First-principles data

Crystal; Case; Theory; Remark; Result
Si0.5Ge0.5(100)-(2×1), with one H on each dimer atom; etch step (*GeH)(*Si)2SiH + H2O2(g) → (*Si)2SiH(OH) + *GeH(OH) (H2O2 breaking the Si-Ge dimer bond), at the Si that starts bonded to H at 1.49, Si at 2.35, Si at 2.36 and Ge at 2.46 Å, whose 2.46 Å bond breaks, 1.22 nm² cell; r2SCAN+rVV10; one random arrangement of the alloy; "length of the newly formed Si–O bond in the product 1.63 angstrom; length of the newly formed Ge–O bond in the product 1.83 angstrom"
monoclinic HfO₂(001) hydroxylated to 7.6 bridging OH/nm²; "reaction O-H* + O-SiH2(NEt2)* → (O)2SiH2* + HNEt2 (later ligand exchange; following O-H* + SiH2(NEt2)2 → O-SiH2(NEt2)* + HNEt2; the grafted Si is bonded to one O of the surface), computational cell spanning 1.06 nm^2"; r2SCAN+rVV10; -; length of the newly formed Si–O bond in the product 1.68 angstrom
hydroxylated α-Al₂O₃(0001), with 15.3 bridging OH per nm²; "reaction O-Si(OEt)3* + H2O → O-Si(OH)(OEt)2* + EtOH (co-reactant's ligand exchange; following O-H* + Si(OEt)4 → O-Si(OEt)3* + EtOH; the grafted Si is bonded to one O of the surface), computational cell spanning 1.37 nm^2"; r2SCAN+rVV10; -; "length of the newly formed Si–O bond in the product 1.62 angstrom; length of the newly formed H–O bond in the product 0.98 angstrom"